| Crystal | Symmetry | System | Method | Remark | Highest phonon wavenumber at q = 0 (without LO–TO splitting) [1/cm] |
|---|---|---|---|---|---|
| ZnSb2 | I4122 | - | HSE06 | without LO-TO splitting | 183 |
| magnesium selenide | P4$_2$/mnm | +1.12% shear strain between [001] and [110] | PBEsol | without LO-TO splitting | 310 |
| NiPPd | P$\bar{6}$2m | on the lattice of FeNiP | r²SCAN | without LO-TO splitting | 419 |
| AlAs$_4$In$_3$ | P3m1 | - | r²SCAN | without LO-TO splitting | 353 |
| CoCuGa$_2$Ir$_2$Ti$_2$ | P$\bar{4}$m2 | - | r²SCAN | without LO-TO splitting | 297 |
| Au$_3$BCa | P$\bar{6}$m2 | - | MACE-MPA-0 (machine-learned potential) | without LO-TO splitting | 264 |
| CaTe$_3$ | Aea2 | - | PBEsol | without LO-TO splitting | 170 |
| Ba$_4$SrTe$_5$ | I4/mmm | - | PBEsol | without LO-TO splitting | 130 |
| Br$_2$Ge$_4$O$_2$S | C2/m | - | PBEsol | without LO-TO splitting | 494 |
| YSH | P63/mmc | -1% biaxial strain in the (11-20) plane | PBEsol | without LO-TO splitting | 1250 |
| SrMg2In | F-43m | - | HSE06 | without LO-TO splitting | 189 |
| orthorhombic CaSr<sub>2</sub>BaO<sub>4</sub> | No. 65 | (001)-plane biaxial strain: -1.6% | r²SCAN | without LO-TO splitting | 445 |